Simulation summary

| crystal | case | functional | remark | result |
|---|---|---|---|---|
| bare monoclinic HfO2(001) | etch step *HfF2 + HF(g) → *HfF2-F + H (on 1 O), where F is shared with Hf (HF splitting its H-F bond; once the site has reacted with 2 HF), 1.06 nm² cell | RPBE//r2SCAN+rVV10 | not checked against measurements; a barrierless path may exist; a higher saddle may lie on the way; a lower path may exist; the product is barely a minimum; the saddle covers only a later part of the step; the saddle covers only part of the step; the saddle may be that of another motion; the surface is metastable, as it has a lower form | reverse activation barrier, Ea,rev 0.02 eV |
| α-Al2O3(0001) fluorinated to 5.1 terminal F and 5.1 bridging F per nm² | etch step *AlF2 + *O + HF(g) + HF(g) → *AlF2-F + *O-H + HF(g) (HF splitting its H-F bond over AlF2 and O, with a second HF as the proton's relay), cell area 1.37 nm² | rev-vdW-DF2//r2SCAN+rVV10 | not checked against measurements; a barrierless path may exist; a higher saddle may lie on the way; the molecule first splits at other atoms; the product isn't quite the equation's; the saddle covers only a later part of the step; the saddle covers only part of the step | reverse activation energy from an intermediate 0.27 eV |
| α-cristobalite SiO2(101) with 4.9 single Si-OH groups per nm² | reaction O-SiH2I* + H2O → O-SiH2(OH)* + HI (co-reactant's ligand exchange; following O-H* + SiH2I2 → O-SiH2I* + HI; the grafted Si is bonded to one O of the surface), 1.63 nm² supercell | ωB97M-V//r2SCAN+rVV10 with a CCSD(T) cluster correction | r2SCAN+rVV10 missed its lab check on barriers | activation energy of the reverse step, largest rise from a minimum to a saddle 0.78 eV |
| a C dangling bond (backed by three Si) near the interface of SiO2 on the polar faces of 4H-SiC | 0.8 Å into the 4H-SiC from interface 2, the C face, (000-1), of 4H-SiC against SiO2, total charge 0, reaction: C-H + HCl → C-Cl + H2 | r2SCAN+rVV10 | one path at one site in one model; an end point may not be fully relaxed; the products have a lower arrangement; not checked against measurements | reverse energy barrier 1.38 eV |
| hydroxylated β-Ga2O3(010), with 5.8 terminal OH and 5.8 bridging OH per nm² | reaction O-Ga(NMe2)2* + H2O → O-Ga(NMe2)(OH)* + HNMe2 (co-reactant's ligand exchange; following O-H* + Ga(NMe2)3 → O-Ga(NMe2)2* + HNMe2; the grafted Ga is bonded to one O and one OH of the surface), 1.37 nm² cell | RPBE//r2SCAN+rVV10 | r2SCAN+rVV10 missed its lab check on barriers; a higher saddle may lie on the way; the saddle covers only a later part of the step; the saddle covers only part of the step | reverse barrier from the adsorbed products 0.53 eV |
| slab of AlN(0001) with H2O on one quarter of the topmost Al atoms and OH on all the others | etch step *Al + *OH + HBr(g) → *Al-Br + H2O(g) (HBr turning OH into H2O), cell area 1.00 nm² | RPBE//r2SCAN+rVV10 | not checked against measurements; a higher saddle may lie on the way; other bonds change too; the polar slab has an unscreened field; the saddle covers only a later part of the step; the saddle covers only part of the step; the saddle may be that of another motion; the surface is metastable, as it has a lower form | reverse barrier from the adsorbed products -0.19 eV |
| missing oxygen atom near the interface of o-Hf0.5Zr0.5O2(100) on a-SiO2 | 5.9 Å into the orthorhombic Hf0.5Zr0.5O2 from interface 1, total charge +2, reaction: H in the O vacancy + H on a nearby anion → the vacancy + H2 | HISS | one path at one site in one model; not checked against measurements | reverse energy barrier 0.15 eV |
| a-Si3N4 with 4.3 NH2/nm² and 4.3 NH/nm² | etch step (*N)2(*NH)SiF + HF(g) + NH3(g) → (*N)2SiF2 + *NH2 + NH3(g) (HF breaking the Si-N back bond (to *NH), with NH3 as the proton's relay), reacting Si: initial d(Si-F) = 1.61 Å, d(Si-N) = 1.70, 1.78, 1.82 Å, 1.70 Å bond broken, 1.16 nm² supercell | r2SCAN+rVV10 | this method missed its lab check on barriers; a barrierless path may exist; a higher saddle may lie on the way; its edge-sharing tetrahedra may be unusually reactive; one patch of a glass that a learned potential made; one site of one small amorphous model; other bonds change too; the saddle covers only a later part of the step; the saddle covers only part of the step; the saddle may be that of another motion; the surface is metastable, as it has a lower form | reverse barrier from the adsorbed products 0.05 eV |
| 2×1 reconstruction of the clean Si(001) surface | reaction BH3(g) → BH2* + H* (dissociative adsorption; BH2 goes to the Ge atom and H to the Si atom) at neighbouring atoms of two dimers in one row (bare Si and bare Ge), 2.36 nm² supercell | RPBE//r2SCAN+rVV10 | r2SCAN+rVV10 missed its lab check on barriers; a higher saddle may lie on the way; the saddle covers only a later part of the step; the saddle covers only part of the step | barrier for the reverse reaction 0.33 eV |
| In-centred dangling bond with As₂O₂ back-bonding near the In-terminated InAs(001)/Al2O3 interface | 1.0 Å into the InAs from interface 1, the upper cation-terminated (001) face of InAs against Al2O3, total charge 0, reaction: In• + H2O → In-OH + H | HISS | one path at one site in one model; the released atom ends up bonded, not free; the end is hardly a minimum; the climb out of an intermediate well exceeds this barrier; more than one step, with one saddle converged; not checked against measurements | reverse energy barrier 0.04 eV |
| H-precovered InN(0001), reaction site excepted | reaction CH3* + H* → CH4(g) (recombinative desorption) at two neighbouring top atoms (In-CH3 and In-H), 0.75 ML H coverage, 1.30 nm² surface cell | rev-vdW-DF2//r2SCAN+rVV10 | r2SCAN+rVV10 missed its lab check on barriers; its electronic state is in doubt | reverse barrier from the adsorbed products 1.67 eV |
| a regular Si-O bond near the interface of nitrided SiO2 on Si(001) | 0.9 Å into the amorphous SiO2 from interface 1, total charge 0, reaction: among the atoms of Si-O + H2O, a step that breaks O-H and forms Si-O and O-H | HISS | one path at one site in one model; a more direct path may be much lower; a higher saddle may be missing; not checked against measurements | reverse energy barrier 0.56 eV |
| As DB (backed by 2 Ga + 1 In) near the Al2O3/In0.5Ga0.5As(110) interface | 1.0 Å into the In0.5Ga0.5As from interface 1, the upper (110) face of In0.5Ga0.5As against Al2O3, total charge 0, reaction: As• + NH3 → As-NH2 + H | LC-ωPBE | one path at one site in one model; the released atom ends up bonded, not free; an end point may not be fully relaxed; more than one step, with one saddle converged; not checked against measurements | reverse energy barrier 1.16 eV |
| •Ge≡O3 defect near the GeO2/Ge(001) interface | 3.7 Å into the amorphous GeO2 from interface 2, total charge 0, reaction: Ge-H + NH3 → Ge-NH2 + H2 | r2SCAN meta-GGA | one path at one site in one model; the bonds that change differ from those named; more than one step, with one saddle converged; the products have a lower arrangement; not checked against measurements | reverse energy barrier 0.98 eV |
| uncovered Ru(0001) surface | reaction WF6 → WF5* + F* (dissociative adsorption), 1.01 nm² supercell | r2SCAN+rVV10 | this method missed its lab check on barriers; a higher saddle may lie on the way; the saddle covers only a later part of the step; the saddle covers only part of the step | barrier for the reverse reaction 0.23 eV |
| Cl-covered GaN(0001) having three Cl atoms for each four uppermost Ga | etch step *GaCl + *N + HF(g) + HF(g) → *GaCl-F + *N-H + HF(g), where F is shared with Ga and Ga (HF splitting its H-F bond over GaCl and N, with a second HF as the proton's relay), initial first coordination shell of one N: four Ga neighbors at 1.93, 1.94, 1.95, 1.98 Å, in-plane cell area 1.05 nm² | RPBE//r2SCAN+rVV10 | not checked against measurements; a higher saddle may lie on the way; other bonds change too; the polar slab has an unscreened field; the product isn't quite the equation's; the saddle covers only a later part of the step; the saddle covers only part of the step | reverse activation energy from an intermediate 0.78 eV |
| •Si≡O3 defect near the interface of SiO2 on Si-strained Si0.75Ge0.25(001) | 3.6 Å into the amorphous SiO2 from interface 2, total charge 0, reaction: Si• + H2O → Si-OH + H | LC-ωPBE | one path at one site in one model; the bonds that change differ from those named; the released atom ends up bonded, not free; not checked against measurements | reverse energy barrier 2.23 eV |
| Si4O5N2 on Si(001) | Si dangling bond (backed by three Si, a model of the Pb1 centre) near the interface, 1.0 Å into the Si from interface 2, total charge +1, reaction: Si-H → H in one of that atom's back bonds | HSE06 hybrid DFT | one path at one site in one model; the bonds that change differ from those named; this method missed its lab check | reverse energy barrier 0.44 eV |
| As3≡Ga• dangling bond near the HfO2/GaAs(110) interface | 1.0 Å into the GaAs from interface 2, the lower (110) face of GaAs against HfO2, total charge 0, reaction: Ga• + H2O → Ga-OH + H | HSE06 hybrid DFT | one path at one site in one model; the dangling bond's spin starts on another atom; the released atom ends up bonded, not free; not checked against measurements | reverse energy barrier 0.92 eV |
| anatase TiO2(001) with a terminal hydroxyl coverage of 4.7 OH/nm² | reaction O-Ti(OiPr)3* + H2O → O-Ti(OH)(OiPr)2* + iPrOH (co-reactant's ligand exchange; following O-H* + Ti(OiPr)4 → O-Ti(OiPr)3* + iPrOH; the grafted Ti is bonded to one O and one OH of the surface), 1.28 nm² supercell | r2SCAN+rVV10 | this method missed its lab check on barriers; a higher saddle may lie on the way; a lower path may exist; other bonds change too; the saddle covers only a later part of the step; the saddle covers only part of the step | reverse barrier from the adsorbed products 0.03 eV |
| intact Ga–O bond close to the Al2SiO5/GaN(0001) interface | 0.1 Å into the amorphous Al2SiO5 from interface 1, the Ga face, (0001), of GaN against Al2SiO5, total charge 0, reaction: Ga-O + H2 → Ga-H + H-O | HSE06 hybrid DFT | one path at one site in one model; the products have a lower arrangement; not checked against measurements | reverse energy barrier 0.30 eV; reaction energy, ΔE 0.88 eV |
| oxygen vacancy near the interface between amorphous Al2O3 and SnO(001) | 2.7 Å into the amorphous Al2O3 from interface 1, total charge 0, reaction: the O vacancy + H2 → 2 H on its cations | HISS | one path at one site in one model; the products have a lower arrangement; not checked against measurements | reverse energy barrier 1.75 eV; reaction energy, ΔE -1.24 eV |
| Ge(110), with one H on each top Ge atom | etch step (*Ge)(*GeH)2Ge• + BCl3(g) → (*Ge)(*GeH)2GeCl + BCl2(g) (the dangling bond taking Cl from BCl3), 1.36 nm² cell | HSE06-D3(BJ)//r2SCAN+rVV10 | this method missed its lab check on barriers; semilocal DFT tends to lower or remove radicals' barriers; the product is barely a minimum | reverse barrier from the adsorbed products 0.01 eV |
| fivefold site of ScF3(100) | ligand transfer F* + AlCl(CH3)2 → CH3* + AlFCl(CH3), which hands CH3 to a top Sc atom (originally bonded to 5 F; already with 2 CH3 in place of as many F), 1.62 nm² supercell | ωB97M-V//r2SCAN+rVV10 | r2SCAN+rVV10 missed its lab check on barriers; a lower path may exist; other bonds change too | reverse barrier from the adsorbed products 0.06 eV |